First-principles data

[r²SCAN+rVV10] PhSH adsorbed on bare TiN(100), intact molecule, surface coverage 0.86 nm^-2: deformation energy of the surface = 0.07 eV, deformation energy of the adsorbate = 0.01 eV, interaction energy of the deformed adsorbate and surface = -1.28 eV, nonlocal dispersion term of the adsorption energy = -0.58 eV
[r²SCAN+rVV10] H2O adsorbed on bare monoclinic HfO2(-111), coverage 0.76 per nm², intact (remark: at best metastable, as a reacted form is lower in r2SCAN+rVV10): deformation energy of the surface = 0.44 eV, deformation energy of the adsorbate = 0.25 eV, interaction energy of the deformed adsorbate and surface = -2.14 eV, nonlocal dispersion term of the adsorption energy = -0.16 eV, zero-point energy change on adsorption = 0.08 eV, highest harmonic wavenumber of the adsorbate = 3812 cm-1
[r²SCAN+rVV10] TaCl5 on the 0.25 ML fcc-O (2×2) precovered Ir(111) surface, intact molecule, surface coverage 0.98 nm^-2 (remark: at best metastable, as a reacted form is lower in r2SCAN+rVV10; a bond of the surface opens): deformation energy of the surface = 1.99 eV, deformation energy of the adsorbate = 2.42 eV, interaction energy of the deformed adsorbate and surface = -7.26 eV, nonlocal dispersion term of the adsorption energy = -0.72 eV, zero-point energy change on adsorption = 0.02 eV, highest harmonic wavenumber of the adsorbate = 394 cm-1
[r²SCAN+rVV10] COS adsorbed on bare Ge(100), with buckled dimers (p(2×2)), coverage 0.78 per nm², intact: deformation energy of the surface = 0.52 eV, deformation energy of the adsorbate = 2.59 eV, interaction energy of the deformed adsorbate and surface = -4.21 eV, nonlocal dispersion term of the adsorption energy = -0.19 eV, zero-point energy change on adsorption = 0.01 eV, highest harmonic wavenumber of the adsorbate = 1773 cm-1
[r²SCAN+rVV10] atomic O adsorbed on bare Cu(111), coverage 1.14 per nm²: deformation energy of the surface = 0.14 eV, interaction energy of the deformed adsorbate and surface = -4.87 eV, nonlocal dispersion term of the adsorption energy = -0.10 eV, zero-point energy change on adsorption = 0.08 eV, highest harmonic wavenumber of the adsorbate = 518 cm-1
[r²SCAN+rVV10] Si0.5Ge0.5(100)-(2×1) with Cl-capped dimers (one Cl per dimer atom) and adsorbed WF6, intact molecule, surface coverage 0.82 nm^-2 (remark: one random arrangement of the alloy): deformation energy of the surface = 0.05 eV, deformation energy of the adsorbate = 0.00 eV, interaction energy of the deformed adsorbate and surface = -0.33 eV, nonlocal dispersion term of the adsorption energy = -0.26 eV
[r²SCAN+rVV10] adsorbed HfI4 on clean anatase-TiO2(101), intact molecule, surface coverage 0.86 nm^-2: deformation energy of the surface = 2.15 eV, deformation energy of the adsorbate = 3.08 eV, interaction energy of the deformed adsorbate and surface = -7.74 eV, nonlocal dispersion term of the adsorption energy = -0.85 eV, zero-point energy change on adsorption = 0.03 eV, highest harmonic wavenumber of the adsorbate = 172 cm-1
[r²SCAN+rVV10] SF4 on clean α-Al2O3(0001), intact molecule, surface coverage 0.73 nm^-2 (remark: partly dissociated, with a bond stretched by over 18%; at best metastable, as a reacted form is lower in r2SCAN+rVV10): deformation energy of the surface = 0.89 eV, deformation energy of the adsorbate = 1.38 eV, interaction energy of the deformed adsorbate and surface = -4.25 eV, nonlocal dispersion term of the adsorption energy = -0.31 eV, zero-point energy change on adsorption = 0.03 eV, highest harmonic wavenumber of the adsorbate = 862 cm-1
[r²SCAN+rVV10] Hf(NEtMe)4 adsorbed on Si(111), with one H on each top Si atom, intact molecule, surface coverage 0.65 nm^-2: deformation energy of the surface = 0.01 eV, deformation energy of the adsorbate = 0.06 eV, interaction energy of the deformed adsorbate and surface = -0.67 eV, nonlocal dispersion term of the adsorption energy = -0.57 eV
[r²SCAN+rVV10] O2 on amorphous SiO2 with 4.1 OH/nm², intact molecule, surface coverage 0.69 nm^-2 (remark: one small patch, and a learned potential made the glass; the surface is metastable, as it has a lower form): deformation energy of the surface = 0.00 eV, deformation energy of the adsorbate = 0.00 eV, interaction energy of the deformed adsorbate and surface = -0.22 eV, nonlocal dispersion term of the adsorption energy = -0.15 eV, zero-point energy change on adsorption = 0.02 eV, highest harmonic wavenumber of the adsorbate = 1619 cm-1
[r²SCAN+rVV10] EtOH adsorbed on hydroxylated bixbyite Y2O3(111), with 3.1 bridging OH per nm², intact molecule, surface coverage 0.52 nm^-2 (remark: at best metastable, as a reacted form is lower in r2SCAN+rVV10; a bond of the surface opens): deformation energy of the surface = 0.29 eV, deformation energy of the adsorbate = 0.11 eV, interaction energy of the deformed adsorbate and surface = -1.61 eV, nonlocal dispersion term of the adsorption energy = -0.22 eV
[r²SCAN+rVV10] TiBr4 adsorbed on the (0001) face of β-Si3N4 carrying 6.0 × 10¹⁴ cm⁻² NH2 and 6.0 × 10¹⁴ cm⁻² NH, intact molecule, surface coverage 0.67 nm^-2: deformation energy of the surface = 0.70 eV, deformation energy of the adsorbate = 1.74 eV, interaction energy of the deformed adsorbate and surface = -3.32 eV, nonlocal dispersion term of the adsorption energy = -0.48 eV, zero-point energy change on adsorption = 0.01 eV, highest harmonic wavenumber of the adsorbate = 356 cm-1
[r²SCAN+rVV10] SiMe3(NMe2) adsorbed on bare rutile SnO2(110), coverage 0.78 per nm², intact (remark: at best metastable, as a reacted form is lower in r2SCAN+rVV10): deformation energy of the surface = 0.56 eV, deformation energy of the adsorbate = 0.55 eV, interaction energy of the deformed adsorbate and surface = -2.93 eV, nonlocal dispersion term of the adsorption energy = -0.66 eV
[r²SCAN+rVV10] Zr(NMe2)4 adsorbed on Ru(0001), with a quarter layer of O in hcp hollows (2×2), intact molecule, surface coverage 0.99 nm^-2: deformation energy of the surface = 0.58 eV, deformation energy of the adsorbate = 2.87 eV, interaction energy of the deformed adsorbate and surface = -6.72 eV, nonlocal dispersion term of the adsorption energy = -1.47 eV
[r²SCAN+rVV10] Mo(C6H6)2 on bare θ-phase TaN(0001) terminating in Ta, intact molecule, surface coverage 1.12 nm^-2 (remark: partly dissociated, with a bond stretched by over 18%; the surface is metastable, as it has a lower form): deformation energy of the surface = 0.48 eV, deformation energy of the adsorbate = 7.25 eV, interaction energy of the deformed adsorbate and surface = -12.64 eV, nonlocal dispersion term of the adsorption energy = -1.24 eV
[r²SCAN+rVV10] NH3 adsorbed on AlN(10-10) with one OH on each top Al and one H on each top N, intact molecule, surface coverage 1.08 nm^-2 (remark: the surface is metastable, as it has a lower form): deformation energy of the surface = 0.17 eV, deformation energy of the adsorbate = 0.00 eV, interaction energy of the deformed adsorbate and surface = -0.66 eV, nonlocal dispersion term of the adsorption energy = -0.11 eV, zero-point energy change on adsorption = 0.08 eV, highest harmonic wavenumber of the adsorbate = 3580 cm-1
[r²SCAN+rVV10] B2H6 adsorbed on bare monoclinic ZrO2(-111), coverage 0.75 per nm², intact (remark: at best metastable, as a reacted form is lower in r2SCAN+rVV10): deformation energy of the surface = 0.04 eV, deformation energy of the adsorbate = 0.02 eV, interaction energy of the deformed adsorbate and surface = -0.64 eV, nonlocal dispersion term of the adsorption energy = -0.24 eV
[r²SCAN+rVV10] atomic N adsorbed on a free monolayer of WS2, areal density of adsorbates: 0.72 nm⁻² (remark: at best metastable, as a reacted form is lower in r2SCAN+rVV10): deformation energy of the surface = 1.12 eV, interaction energy of the deformed adsorbate and surface = -2.11 eV, nonlocal dispersion term of the adsorption energy = -0.16 eV, zero-point energy change on adsorption = 0.13 eV, highest harmonic wavenumber of the adsorbate = 837 cm-1
[r²SCAN+rVV10] Zr(NMe2)4 adsorbed on a free monolayer of MoS2, coverage 0.72 per nm², intact: deformation energy of the surface = 0.00 eV, deformation energy of the adsorbate = 0.37 eV, interaction energy of the deformed adsorbate and surface = -1.20 eV, nonlocal dispersion term of the adsorption energy = -0.82 eV
[r²SCAN+rVV10] AlCl3 on the rutile GeO2 (110) surface, bare, intact molecule, surface coverage 0.93 nm^-2: deformation energy of the surface = 2.18 eV, deformation energy of the adsorbate = 3.00 eV, interaction energy of the deformed adsorbate and surface = -7.88 eV, nonlocal dispersion term of the adsorption energy = -0.54 eV, zero-point energy change on adsorption = 0.04 eV, highest harmonic wavenumber of the adsorbate = 604 cm-1
[r²SCAN+rVV10] PH3 on amorphous InGaZnO4 with 6.9 OH/nm², intact molecule, surface coverage 0.86 nm^-2 (remark: one small patch, and a learned potential made the glass; the surface is metastable, as it has a lower form): deformation energy of the surface = 0.17 eV, deformation energy of the adsorbate = 0.03 eV, interaction energy of the deformed adsorbate and surface = -0.70 eV, nonlocal dispersion term of the adsorption energy = -0.21 eV, zero-point energy change on adsorption = 0.07 eV, highest harmonic wavenumber of the adsorbate = 2481 cm-1
[r²SCAN+rVV10] pyridine adsorbed on hydroxylated wurtzite ZnO(0001), with 5.6 bridging OH per nm², coverage 0.92 per nm², intact (remark: the slab has an unscreened polarization field; a bond of the surface opens): deformation energy of the surface = 0.58 eV, deformation energy of the adsorbate = 0.02 eV, interaction energy of the deformed adsorbate and surface = -1.47 eV, nonlocal dispersion term of the adsorption energy = -0.36 eV
[r²SCAN+rVV10] O atom adsorbed on bare ZrN(100), areal density of adsorbates: 0.73 nm⁻² (remark: the program warned about an electronic state; a bond of the surface opens): deformation energy of the surface = 1.38 eV, interaction energy of the deformed adsorbate and surface = -7.92 eV, nonlocal dispersion term of the adsorption energy = 0.01 eV, zero-point energy change on adsorption = 0.07 eV, highest harmonic wavenumber of the adsorbate = 851 cm-1
[r²SCAN+rVV10] AlEt3 adsorbed on bare Mo(110), intact molecule, surface coverage 0.89 nm^-2 (remark: at best metastable, as a reacted form is lower in r2SCAN+rVV10): deformation energy of the surface = 0.21 eV, deformation energy of the adsorbate = 0.62 eV, interaction energy of the deformed adsorbate and surface = -3.43 eV, nonlocal dispersion term of the adsorption energy = -0.81 eV